First-principles data

With HSE06, we obtain for Mn on In's site in zinc-blende InP (space group F-43m) (in its lowest form at each charge) a transition level above valence band (0/-1) of 0.12 eV, a pressure coefficient of the transition level's height above the valence band (0/-1) of 7 meV/GPa and a pressure coefficient of the transition level's depth below the conduction band (0/-1) of 81 meV/GPa. Experiment gives InP (F-43m) a defect level above the valence band of 0.22004 eV (for Mn, acceptor, infrared absorption). With r2SCAN on HSE06 geometries, we obtain for the Si-Ge pair (Si(La)–Ge(La)) in hexagonal lanthanum oxide (space group #164) (charge -1, spin 1/2, about C1 symmetry, nucleus: La with 7 O at 2.32 to 2.75 Å, 3.86 Å from the atom with the most spin) (remark: this charge is never the stable one) a net spin on the atom (in its Voronoi cell) of 0.005 electrons. With harmonic transition-state theory on r2SCAN+rVV10//rev-vdW-DF2, we obtain for cyclo[CH(SiI2)CHCHCHCH]* -> (Cp)* + SiI2* on Si-terminated Mo5Si3(110) (remark: the same calculation in rev-vdW-DF2 missed its lab check on barriers) a log10 of the forward rate constant in s⁻¹ (200 °C) of 3.0, a log10 of the forward rate constant in s⁻¹ (300 °C) of 4.9, a log10 of the forward rate constant in s⁻¹ (400 °C) of 6.2 and a log10 of the backward rate constant in s⁻¹ (300 °C, per site at unit coverages) of 6.4. Calculations on Zn substituted at the Ru position in non-crystalline Ru80P20 (mean of the per-site values) with r²SCAN (remark: a learned potential made the glass) yield a Bader charge of Zn of 0.38 e, a Bader volume of Zn of 11.0 Å³, a magnetic moment of Zn of 0 μB and a distance from Zn to its nearest atom of 2.50 Å. With r²SCAN, we obtain for Rh diffusing by the vacancy mechanism in AlTa2C (space group #194) (occupying the Al lattice site, associated with a missing Al atom) (remark: this method missed its lab check) an activation energy of diffusion at a fixed vacancy concentration of 0.96 eV. With rev-vdW-DF2, we obtain for the surface reaction ZrCl4* + AlH3* → AlH3Cl* + ZrCl3* on Al-terminated D0_23-ZrAl3(110) (remark: this method missed its lab check) an activation barrier from the separately adsorbed reactants of 1.21 eV. Calculations on WCl5 on the GaN(0001) surface with 3/4 ML OH and 1/4 ML H2O on the top Ga atoms (coverage 0.95 × 10¹⁴ cm⁻², molecular state) with RPBE-D3//r2SCAN+rVV10 (remark: not checked against measurements; the slab has an unscreened polarization field; the surface is metastable, as it has a lower form; at best metastable, as a reacted form is lower in r2SCAN+rVV10; a bond of the surface opens) yield an adsorption energy (negative if bound) of -1.59 eV. With r2SCAN+rVV10, we obtain for the reaction NH3(g) + CH3* → NH2* + CH4(g) (exchange with a surface group; the molecule's H atom bonds to the surface group's C atom, and the rest of the molecule stays on the surface) at a surface Ga atom on otherwise uncovered (10-10) surface of In0.25Ga0.75N (neighbouring N site occupied by H, cell area 1.39 nm²) (remark: one random arrangement of the alloy; the saddle covers only a later part of the step) a H-C distance at the transition state (a bond that the reaction forms) of 1.34 Å, a N-H distance at the transition state (a bond that the reaction breaks) of 1.44 Å, a Ga-C distance at the transition state (a bond that the reaction breaks) of 3.93 Å and a lower bound on the transition state's imaginary frequency of 1160 cm-1. With PBEsol on HSE06 geometries, we obtain for Mn on Al's site in wurtzite AlN (space group P63mc) (charge -1, spin 5/2, about C3v symmetry, nucleus: Al with 4 N at 1.84 to 1.91 Å, 3.12 Å from the atom with the most spin, mean of 6 alike) (remark: the isotropic part lacks core polarization) an isotropic ²⁷Al hyperfine coupling a of 3.78 MHz and an axial ²⁷Al hyperfine coupling b (A∥ = a + 2b) of 0.58 MHz. With r2SCAN+rVV10, we obtain for a single Ir adatom on bare wurtzite ZnO(10-10) (remark: the adatom is metastable, as it's lower once it enters or rearranges the surface) a distance to the nearest O atom (at its lowest site) of 1.91 Å, a height above the clean surface's outermost atom (at its lowest site) of 0.93 Å, a Bader charge (at its lowest site) of 0.05 e and a magnitude of its Hirshfeld spin moment (at its lowest site) of 0.80 μB. Calculations on the surface reaction (CH3)3CNH2_ads → CH3C(CH2)(CH3)NH2_ads + H_ads on Ir(111) with 6.8 × 10¹⁴ cm⁻² of preadsorbed Cl (lateral cell area: 1.03 nm²) with harmonic transition-state theory on optB88-vdW//rev-vdW-DF2 (remark: the same calculation in rev-vdW-DF2 missed its lab check on clean surfaces' barriers; any barrier to entering the layer is left out; may be too fast, as any rise to the separated fragments isn't counted) yield a log10 of the reaction probability per collision from the gas (300 °C, if the layer doesn't block it) of 0.0. Calculations on an Al(001) top electrode / P4mm BaTiO3(001) / SrO-terminated SrRuO3(001) bottom electrode stack under short-circuit conditions (17 cation planes, TiO2-terminated, cubic perovskite SrRuO3 and fcc Al electrodes strained to the film, abrupt single-domain model, P down, planes numbered from the top interface) with r2SCAN+rVV10 (remark: not checked against measurements; an electrode reconstructed) yield a mean cation Bader charge in cation plane 1 of 2.04 e, a mean cation Bader charge in cation plane 2 of 1.57 e, a mean cation Bader charge in cation plane 3 of 2.25 e, a mean cation Bader charge in cation plane 4 of 1.56 e, a mean cation Bader charge in cation plane 5 of 2.27 e and a mean cation Bader charge in cation plane 6 of 1.56 e. Calculations on the aqueous cleavage of the Si-Si bond of Si(OH)3-SiH2PH2 (a cluster model of phosphorus-doped silicon) by F⁻ (3 additional explicit H₂O, etchant at 1 mol L⁻¹, associative reaction path) with DLPNO-CCSD(T)/CBS//B3LYP-D4 plus ωB97M-V/SMD solvation (remark: this method missed its lab check) yield a Gibbs energy barrier at 25 °C (largest rise from the reactants or any minimum reached first) of 43.1 kJ/mol and a log10 of the Eyring rate per bond in s⁻¹ (25 °C, 1 mol/L of etchant) of 5.2. Calculations on an O atom (bonded to 2 Ga and 1 Zn; 3.65 Å from the defect) at interstitial H (charge +1; as a hydroxyl; nearest metals Ga at 2.4 Å, Zn at 2.5 Å, In at 2.6 Å, In at 2.8 Å and Zn at 3.4 Å) in amorphous In-Ga-Zn oxide (In:Ga:Zn = 1:4:1) with r²SCAN (remark: not checked against measurements; a learned potential made the glass; without the cell's charged background, about 0.2 eV higher per unit of positive charge; with the core hole its sign may differ) yield an initial-state O 1s binding-energy shift (relative to its element's mean in the defect-free film) of 0.35 eV and an initial-state O 1s binding-energy shift (relative to the same atom without the defect) of 0.42 eV. Calculations on an O atom (neighbours Ga at 1.81 Å (which has 4 O), In at 2.14 Å (6 O), In at 2.21 Å (5 O); 3.12 Å from the defect) at an O vacancy (charge 0; the missing O was bonded to 1 In, 1 Ga and 2 Zn; nearest metals Ga at 1.7 Å, Zn at 2.0 Å, In at 2.4 Å, Zn at 2.5 Å and Ga at 3.2 Å) in a-In–Ga–Zn–O with cation ratio In:Ga:Zn = 3:2:1 with LAK on r2SCAN geometries (remark: such values missed their lab check; a learned potential made the glass) yield a quadrupole coupling C_Q of ¹⁷O of 4.99 MHz and a field-gradient asymmetry η of 0.83. With rev-vdW-DF2//r2SCAN+rVV10, we obtain for the etch step (*Ge)GeH3 + *Ge-H → *Ge + *Ge + GeH4(g) (GeH4 leaving, with a neighbour's H; once the site has reacted with 2 H2) on (111) surface of germanium with every outermost atom terminated by a single hydrogen atom (1.25 nm² slab model) (remark: r2SCAN+rVV10 missed its lab check on barriers) an activation barrier of 0.93 eV. Calculations on interstitial H in amorphous Sn-Zn oxide (Sn:Zn = 1:1) with DD-PBE0 (remark: a learned potential made the glass; not checked against measurements; some of its traps are shallow in r2SCAN, and may ionise in a larger cell) yield a standard deviation over sites of the energy as a hydroxyl beside two trapped electrons less that as a hydride (charge -1) of 0.33 eV. With r2SCAN on HSE06 geometries, we obtain for the vacancy-P pair (V(Si)–P(Si)) in zircon-type ZrSiO4 (charge 0, spin 1/2, about Cs symmetry, nucleus: Si with 4 O at 1.62 to 1.64 Å, 4.32 Å from the atom with the most spin, mean of 2 alike) a net spin on the atom (in its Voronoi cell) of 0.000 electrons. Calculations on antisite disorder in Ru2Al3 (space group I4/mmm) (long-range order parameter 0.90, where 1 is ordered and 0 random, begun with parallel moments) with LDA on PBEsol geometries (remark: relaxed without spin) yield a density of states at the Fermi level of 0.35 states/(eV atom) and an energy above the perfect crystal of 0.085 eV/atom. Calculations on an isolated P adatom on single-layer WSe2 with HSE06+D3(BJ)//r2SCAN+rVV10 (remark: not checked against measurements) yield an adsorption energy from the free atom (negative if bound) of -0.525 eV. With HISS, we obtain for interstitial oxygen near the interface between amorphous Al2O3 and monolayer MoS2 (depth 2.1 Å in a-Al2O3 from interface 1, q = +2: 1 Al and 1 O neighbours, q = -2: 2 Al and 1 H neighbours) (remark: one site in one model; shallow levels aren't counted; includes a wider rearrangement of the stack; the defect moves or rebonds away from this site) a stable charge with the Fermi level at the VBM of monolayer MoS2 of 2 e and a stable charge with the Fermi level at the CBM of monolayer MoS2 of -2 e. With HSE06, we obtain for the B-Al pair (B(N)–Al(B)) in hexagonal boron nitride (at the measured lattice, charge +1, spin 1/2, about Cs symmetry, nucleus: N with 3 B at 1.51 Å and 1 Al at 1.99 Å, 3.87 Å from the atom with the most spin) an isotropic ¹⁴N hyperfine coupling a of 3.01 MHz, an axial ¹⁴N hyperfine coupling b (A∥ = a + 2b) of 0.69 MHz, a quadrupole coupling eQVzz/h of ¹⁴N of 0.35 MHz, a field-gradient asymmetry η of 0.03, a net spin on the atom (in its Voronoi cell) of 0.011 electrons and a net s spin on the atom (in its PAW sphere) of 0.001 electrons. Calculations on CoCp(CO)2 adsorbed on fluorinated monoclinic ZrO2(-111), with 18.0 F per nm² (coverage 0.75 × 10¹⁴ cm⁻², molecular state) with ωB97M-V//r2SCAN+rVV10 (remark: not checked against measurements; the surface is metastable, as it has a lower form; a bond of the surface opens) yield an adsorption energy (negative if bound) of -0.83 eV. With RPBE//rev-vdW-DF2, we obtain for Mo(CO)6 on N(CH3)2-precovered (3.6 nm⁻²) Si-terminated tetragonal MoSi2(112) (lateral cell area: 1.65 nm²) (remark: the same calculation in rev-vdW-DF2 missed its lab check on clean surfaces; an adsorbed state may be short-lived; it binds differently on the clean surface) a change in adsorption energy from the clean surface (positive if weaker) of -0.72 eV.